Task: estimate the r²SCAN+rVV10 result for I4/mcm TiSb2(101) on C2/c Y2SiO5(20-1) (remark: this method failed a lab check: work of separation).
Answer: work of separation 1.08 J m-2

Q: What does r²SCAN+rVV10 give for Pt (111) bonded to HfSiO4 (100) (remark: this method failed a lab check: a work of adhesion's change between two substrates)?
A: The work of separation is 0.91 J m-2, the adhesion energy W_ad (capped at twice the metal's surface energy) is 0.91 J m-2 and the Young's contact angle is 125 °.

Q: What does r²SCAN+rVV10 give for P4/mmm TiAl(110) on Pnma Ir2Si(100)?
A: The work of separation is 5.79 J m-2, the minimum interfacial distance is 2.35 Å and the contact potential difference Φ(TiAl) − Φ(Ir2Si) is -0.36 eV.

Q: What does r²SCAN+rVV10 give for Cr3C2 (001) on Li3TaO4 (001) (remark: this method failed a lab check: work of separation)?
A: The work of separation is 1.57 J m-2.

Q: What does r²SCAN+rVV10 give for CoAl (110) bonded to NiGe (111)?
A: The work of separation is 3.01 J m-2, the adhesion energy W_ad (capped at twice the metal's surface energy) is 3.01 J m-2, the Young's contact angle is 83 ° and the separation between the metal and substrate slabs is 2.02 Å.

Task: estimate the r²SCAN+rVV10 result for Pnma SrSnO3(010) on I-43m Li3NbO4(100).
Answer: work of separation 2.02 J m-2, minimum interfacial distance 1.97 Å and interfacial dipole shift 0.31 eV

Q: What does r²SCAN+rVV10 give for Fm-3m Cu(100) on Fddd TiSi2(010)?
A: The work of separation is 3.24 J m-2, the minimum interfacial distance is 2.30 Å and the contact potential difference Φ(Cu) − Φ(TiSi2) is 0.30 eV.

Q: What does r²SCAN+rVV10 give for HfSi (210) on rhombohedral Ga2O3 (01-12) (remark: this method failed a lab check: work of separation)?
A: The work of separation is 1.91 J m-2.

Q: What does r²SCAN+rVV10 give for V3Sb (111) on cubic HfO2 (111) (remark: this method failed a lab check: work of separation)?
A: The work of separation is 1.93 J m-2.

Task: estimate the r²SCAN+rVV10 result for Ag2SeO4 (001) on rhombohedral InSe (0001).
Answer: work of separation 0.34 J m-2, minimum interfacial distance 2.93 Å and interfacial dipole shift 0.73 eV

Task: estimate the r²SCAN+rVV10 result for LaPt2 (110) on rhombohedral LaAlO3 (10-14) (remark: this method failed a lab check: work of separation).
Answer: work of separation 1.81 J m-2

Task: estimate the r²SCAN+rVV10 result for TaB2 (0001) on ZnSnP2 (110) (remark: this method failed a lab check: work of separation).
Answer: work of separation 3.21 J m-2

Q: What does r²SCAN+rVV10 give for Bi (01-12) on Lu2O3 (100) (remark: this method failed a lab check: work of separation)?
A: The work of separation is 0.96 J m-2.

Q: What does r²SCAN+rVV10 give for B13C2 (0001) on RuAl (111)?
A: The work of separation is 5.34 J m-2, the minimum interfacial distance is 2.02 Å and the contact potential difference Φ(B13C2) − Φ(RuAl) is 1.00 eV.

Task: estimate the r²SCAN+rVV10 result for La (001) bonded to BAs (110) (remark: this method failed its lab check).
Answer: work of separation 2.39 J m-2, adhesion energy W_ad (capped at twice the metal's surface energy) 1.68 J m-2 and Young's contact angle 0 °

Task: estimate the r²SCAN+rVV10 result for SrPd2 (100) on fcc Co (100).
Answer: work of separation 2.68 J m-2, minimum interfacial distance 2.49 Å and contact potential difference Φ(SrPd2) − Φ(Co) -0.63 eV